Relaxed structures from a DFT study of a regular Si-Si bond near the interface of SiO2 on relaxed Si0.25Ge0.75(001)

They can include metastable forms and reference structures, such as a clean host or a free molecule. Learned potentials proposed many of the starting structures, and made any amorphous part.

A reaction's end (Ge70H6O73Si66), relaxed in HSE06:
215
Lattice="11.2212 0 0 0 11.2212 0 0.0683 0.5976 30.4881" pbc="T T T"
O 10.606 5.571 0.121
H 2.431 8.731 0.204
O 11.129 0.309 0.401
Ge 6.671 1.221 0.518
O 5.421 9.328 0.487
O 3.598 11.12 0.472
Ge 1.616 7.501 0.566
Si 4.789 4.88 0.707
Si 0.972 1.478 0.816
Si 6.692 6.38 0.769
Si 9.668 4.507 0.91
Si 10.055 10.382 0.863
Si 2.755 0.372 1.833
Si 5.916 8.389 1.764
Ge 5.625 2.97 1.926
Ge 2.893 5.863 1.874
Ge 8.327 0.225 2.048
Ge 0.009 8.64 2.03
Ge 11.078 3.046 2.121
Ge 8.33 5.746 2.343
Ge 4.156 1.618 3.339
Ge 1.466 4.439 3.344
Ge 4.297 7.287 3.297
Ge 1.55 10.029 3.324
Ge 7.054 9.852 3.357
Ge 9.711 1.622 3.529
Ge 9.818 7.278 3.49
Ge 6.998 4.195 3.586
Ge 5.571 0.105 4.702
Ge 0.03 0.154 4.759
Si 2.821 3.026 4.768
Ge 0.024 5.793 4.8
Ge 5.567 5.761 4.792
Si 2.902 8.641 4.752
Si 8.451 8.63 4.874
Si 8.427 2.957 4.997
Ge 1.427 1.615 6.144
Ge 1.47 7.236 6.135
Ge 6.991 1.5 6.198
Si 4.174 4.378 6.178
Si 9.849 4.393 6.215
Ge 7.037 7.18 6.17
Si 4.215 9.989 6.166
Si 9.853 9.998 6.188
Ge 2.836 0.174 7.553
Ge 0.017 2.997 7.58
Ge 5.585 2.975 7.558
Ge 2.817 5.784 7.57
Ge 8.451 5.779 7.589
Ge 0.025 8.608 7.57
Ge 5.611 8.609 7.556
Ge 8.456 11.359 7.592
Ge 4.199 1.592 9.017
Ge 9.835 1.587 9.004
Ge 7.045 4.343 8.992
Ge 1.433 4.371 9.01
Ge 4.211 7.207 8.989
Ge 9.826 7.21 9.013
Ge 1.45 9.986 9.009
Ge 7.045 9.962 9.005
Si 2.839 3.006 10.404
Si 8.464 2.981 10.389
Ge 5.604 5.763 10.381
Ge 11.21 5.751 10.407
Si 2.849 8.597 10.4
Si 8.428 8.598 10.399
Ge 5.632 11.388 10.407
Ge 11.241 11.386 10.421
Si 9.802 9.97 11.741
Ge 1.461 1.619 11.802
Ge 7.078 1.608 11.791
Si 9.816 4.338 11.779
Si 4.207 4.376 11.768
Ge 1.446 7.166 11.761
Ge 7.024 7.189 11.772
Si 4.234 9.97 11.759
Ge 8.419 5.731 13.144
Ge 11.175 8.553 13.087
Ge 11.238 3.018 13.216
Ge 5.651 3.062 13.157
Ge 2.823 5.724 13.203
Ge 5.582 8.58 13.19
Ge 2.906 11.393 13.153
Ge 8.481 11.373 13.181
Ge 1.389 9.963 14.417
Ge 9.833 7.097 14.548
Ge 4.341 1.611 14.577
Ge 9.839 1.607 14.63
Ge 4.135 7.194 14.637
Ge 7.087 9.925 14.576
Ge 1.446 4.35 14.725
Ge 6.996 4.464 14.678
Si 8.512 8.534 15.926
Si 2.656 8.601 15.918
Ge 0.085 11.356 15.943
Si 2.884 2.876 16.035
Si 8.427 3.023 15.979
Ge 5.761 11.372 15.994
Ge 11.237 5.825 16.126
Ge 5.568 5.923 16.136
Ge 3.769 10.379 17.022
Si 2.044 0.869 17.113
Si 10.313 9.524 17.101
Si 7.222 1.556 17.337
Si 0.826 7.84 17.253
Si 4.27 4.294 17.369
Si 7.069 7.388 17.416
Ge 9.908 4.207 17.474
H 10.927 3.161 17.954
O 8.423 0.925 18.297
O 7.756 6.281 18.378
O 6.499 8.553 18.439
Si 5.547 2.664 18.526
O 3.302 5.069 18.488
H 3.967 10.022 18.493
O 9.899 9.964 18.637
O 1.86 0.819 18.772
O 4.361 1.607 18.945
O 1.012 7.701 18.901
Si 8.886 5.494 19.216
Si 9.017 11.097 19.376
O 0.899 5.213 19.635
Si 2.936 1.587 19.705
Si 2.389 4.622 19.747
O 9.948 6.59 19.783
O 2.293 3.043 19.859
O 6.212 3.158 19.917
Si 6.666 9.165 19.93
Si 0.328 6.692 19.963
O 7.716 10.383 20.028
O 9.975 0.615 20.478
O 8.152 4.806 20.495
O 5.223 9.69 20.474
Si 6.707 4.253 20.971
O 5.588 5.418 21.015
O 7.164 8.01 20.966
O 2.989 5.136 21.142
O 3.211 0.989 21.164
O 3.99 7.511 21.265
O 0.678 7.132 21.472
Si 4.236 5.973 21.683
Si 4.444 8.992 21.719
Si 10.587 11.478 21.945
O 3.154 9.828 22.188
O 10.096 9.966 22.188
O 0.978 11.467 22.173
O 6.836 3.496 22.378
Si 2.585 11.343 22.36
Si 6.964 7.989 22.572
O 5.571 8.782 22.892
O 9.948 1.256 23.036
O 6.934 6.468 23.105
Si 0.518 6.879 23.053
O 4.237 5.803 23.289
O 8.177 8.668 23.338
O 11.033 5.464 23.374
Si 9.692 9.132 23.493
O 10.775 7.981 23.706
O 3.133 0.635 23.793
O 1.941 6.947 23.796
Si 6.585 3.06 23.904
O 5.231 2.21 24.083
O 7.763 2.055 24.337
Si 9.369 1.959 24.367
O 9.949 3.439 24.441
Si 3.237 6.281 24.467
Si 7.202 5.927 24.609
Si 10.176 4.997 24.661
O 6.564 4.442 24.774
O 8.791 5.812 24.811
O 9.671 10.025 24.801
Si 4.106 1.36 24.868
O 2.89 5.007 25.379
O 3.961 7.408 25.366
O 6.572 7.039 25.621
O 9.795 1.183 25.718
O 3.199 2.415 25.677
O 11.003 5.236 26.019
Si 10.216 10.879 26.014
O 4.767 11.553 25.952
O 0.609 10.759 26.124
Si 5.224 7.589 26.349
Si 3.264 3.837 26.415
O 5.202 9.123 26.888
O 4.712 4.066 27.093
Si 4.504 10.568 27.227
O 9.57 10.289 27.373
O 2.898 10.448 27.383
Si 1.413 11.038 27.506
O 2.227 3.837 27.627
Si 10.771 5.144 27.608
O 5.061 6.608 27.636
O 1.31 1.395 27.782
O 9.27 5.64 27.976
O 10.975 3.611 28.134
Si 5.312 5.085 28.182
O 6.879 4.734 28.303
O 0.621 6.15 28.302
Si 1.186 2.879 28.38
Si 10.292 9.772 28.723
O 0.625 10.26 28.685
O 5.042 11.13 28.671
H 4.495 7.5 28.925
O 10.34 8.177 28.902
Si 8.104 5.448 29.076
Si 0.196 7.124 29.535
O 4.606 4.99 29.626
O 7.502 6.818 29.747
H 7.431 2.354 29.757
O 4.165 7.834 29.77
O 1.55 2.818 29.943
H 4.622 8.662 29.952
O 9.483 10.411 29.956
O 8.7 4.497 30.26
Si 5.12 11.37 30.306

A reaction's end (Ge70H6O73Si66), relaxed in HSE06:
215
Lattice="11.2212 0 0 0 11.2212 0 0.0683 0.5976 30.4881" pbc="T T T"
O 10.647 5.548 0.095
O 3.48 0.171 0.314
O 11.081 0.354 0.376
Si 6.708 6.868 0.421
Ge 6.681 1.189 0.493
Ge 1.664 7.467 0.481
Si 0.895 1.542 0.823
Si 4.534 4.574 0.76
Si 10.065 10.378 0.847
Si 9.633 4.562 0.9
O 5.111 9.623 0.894
H 5.807 5.463 0.976
Si 2.717 0.453 1.779
Ge 2.846 5.859 1.903
Si 5.88 8.556 1.866
Ge 8.326 0.203 2.049
Ge 5.648 2.862 1.974
Ge 0.086 8.658 1.976
Ge 11.008 3.093 2.138
Ge 8.226 5.905 2.154
Ge 4.317 7.276 3.301
Ge 1.586 10.056 3.286
Ge 4.138 1.581 3.367
Ge 1.43 4.431 3.367
Ge 9.82 7.279 3.405
Ge 9.69 1.625 3.526
Ge 7.014 4.296 3.488
Ge 7.072 9.902 3.451
Ge 0.036 0.162 4.734
Si 2.906 8.648 4.732
Ge 5.569 0.125 4.758
Si 2.821 3.031 4.77
Ge 5.568 5.762 4.789
Ge 11.217 5.818 4.787
Si 8.399 3.012 4.938
Si 8.504 8.632 4.863
Ge 1.425 1.617 6.138
Ge 7.056 7.189 6.149
Ge 1.455 7.26 6.117
Ge 6.983 1.565 6.191
Si 4.175 4.388 6.178
Si 9.832 4.406 6.197
Si 4.21 9.981 6.176
Si 9.873 10.012 6.186
Ge 5.624 8.608 7.548
Ge 2.831 0.175 7.554
Ge 8.457 0.17 7.562
Ge 5.577 2.999 7.576
Ge 11.229 3.006 7.562
Ge 2.809 5.803 7.552
Ge 8.447 5.787 7.587
Ge 0.03 8.625 7.577
Ge 4.195 1.597 9.017
Ge 9.833 1.598 8.996
Ge 1.428 4.383 8.993
Ge 7.043 4.36 9.002
Ge 4.213 7.213 8.98
Ge 9.825 7.219 9.007
Ge 1.451 9.994 9.019
Ge 7.051 9.984 8.985
Si 2.831 3.017 10.395
Si 8.463 2.989 10.388
Ge 5.598 5.773 10.385
Ge 11.21 5.759 10.401
Si 2.855 8.602 10.4
Si 8.427 8.614 10.387
Ge 5.634 11.394 10.402
Ge 11.236 11.396 10.42
Si 9.799 9.978 11.739
Ge 1.457 1.63 11.799
Ge 7.078 1.613 11.79
Si 9.816 4.346 11.777
Si 4.202 4.381 11.767
Ge 1.447 7.171 11.76
Ge 7.022 7.204 11.766
Si 4.238 9.976 11.758
Ge 8.416 5.74 13.137
Ge 11.174 8.559 13.085
Ge 2.905 11.401 13.147
Ge 11.235 3.025 13.217
Ge 5.648 3.066 13.157
Ge 2.821 5.728 13.206
Ge 5.582 8.586 13.193
Ge 8.479 11.377 13.184
Ge 1.391 9.97 14.414
Ge 9.83 7.101 14.547
Ge 4.339 1.614 14.578
Ge 9.838 1.611 14.632
Ge 4.137 7.197 14.639
Ge 7.085 9.927 14.58
Ge 1.445 4.352 14.728
Ge 6.996 4.469 14.677
Si 8.508 8.533 15.932
Si 2.656 8.606 15.915
Ge 0.087 11.36 15.945
Si 2.882 2.876 16.039
Si 8.425 3.026 15.982
Ge 5.758 11.374 15.995
Ge 11.232 5.826 16.125
Ge 5.568 5.923 16.14
Ge 3.769 10.38 17.027
Si 2.044 0.87 17.123
Si 10.312 9.524 17.097
Si 0.825 7.842 17.245
Si 7.22 1.555 17.34
Si 4.27 4.29 17.372
Si 7.07 7.382 17.431
Ge 9.909 4.206 17.478
H 10.931 3.16 17.95
O 8.421 0.92 18.299
O 7.755 6.267 18.387
Si 5.546 2.661 18.532
O 3.307 5.068 18.492
O 6.507 8.539 18.466
H 3.972 10.017 18.496
O 9.899 9.96 18.634
O 1.862 0.821 18.783
O 1.01 7.704 18.893
O 4.363 1.606 18.967
Si 8.888 5.486 19.228
Si 9.02 11.093 19.377
O 0.904 5.217 19.638
Si 2.934 1.589 19.722
Si 2.394 4.626 19.753
O 9.949 6.587 19.786
O 2.294 3.046 19.87
O 6.22 3.16 19.916
Si 0.33 6.697 19.959
Si 6.673 9.16 19.953
O 7.723 10.379 20.037
O 9.984 0.606 20.475
O 8.158 4.801 20.512
O 5.229 9.69 20.489
Si 6.713 4.242 20.984
O 5.597 5.408 21.04
O 7.169 8.018 21.006
O 2.995 5.142 21.145
O 3.197 0.995 21.186
O 4.01 7.509 21.284
O 0.685 7.149 21.463
Si 4.243 5.969 21.698
Si 4.448 8.995 21.733
Si 10.583 11.463 21.946
O 3.148 9.822 22.189
O 10.079 9.953 22.184
O 0.972 11.448 22.192
O 6.834 3.469 22.385
Si 2.579 11.334 22.377
Si 6.957 8.003 22.612
O 5.566 8.805 22.918
O 9.938 1.24 23.032
Si 0.505 6.873 23.038
O 6.899 6.485 23.151
O 10.99 5.465 23.319
O 4.229 5.794 23.304
O 8.171 8.675 23.388
Si 9.693 9.132 23.504
O 10.771 7.973 23.705
O 3.132 0.608 23.818
O 1.92 6.917 23.799
Si 6.581 3.029 23.91
O 5.232 2.172 24.1
O 7.758 2.022 24.348
Si 9.364 1.948 24.361
O 9.921 3.437 24.402
Si 3.217 6.261 24.475
Si 10.153 4.994 24.618
Si 7.176 5.907 24.64
O 6.557 4.411 24.778
O 8.771 5.804 24.813
O 9.719 10.036 24.804
Si 4.107 1.329 24.895
O 2.873 4.979 25.375
O 3.929 7.385 25.391
O 9.816 1.193 25.717
O 3.205 2.397 25.695
O 6.526 6.97 25.693
O 11.02 5.224 25.953
Si 10.243 10.892 26.024
O 4.757 11.536 26
O 0.634 10.782 26.159
Si 3.268 3.824 26.418
Si 5.178 7.562 26.393
O 5.202 9.103 26.9
O 4.721 4.084 27.083
Si 4.509 10.537 27.274
O 9.586 10.293 27.375
O 2.904 10.401 27.427
Si 10.772 5.099 27.537
Si 1.435 11.027 27.548
O 2.255 3.828 27.649
O 4.965 6.627 27.713
O 1.377 1.38 27.848
O 9.257 5.557 27.88
O 10.981 3.563 28.041
Si 5.248 5.096 28.213
O 0.609 6.104 28.251
Si 1.193 2.879 28.385
O 6.817 4.81 28.398
Si 10.3 9.751 28.719
O 0.628 10.253 28.717
O 5.047 11.071 28.728
O 10.369 8.153 28.858
Si 8.143 5.469 29.043
H 5.292 7.534 29.136
Si 0.212 7.084 29.486
O 4.485 4.934 29.631
O 7.74 6.921 29.649
H 7.44 2.405 29.773
O 1.475 2.905 29.963
O 5.445 7.895 30.02
O 9.481 10.369 29.959
O 8.72 4.508 30.224
Si 5.021 11.44 30.341
H 2.756 9.08 30.475
